Calculated properties

| Crystal | Symmetry | System | Functional | Atomic volume [Å³ per atom] |
|---|---|---|---|---|
| Cd3S2Te | P3m1 | (0001) in-plane biaxial strain of -3% | r2SCAN | 27.5 |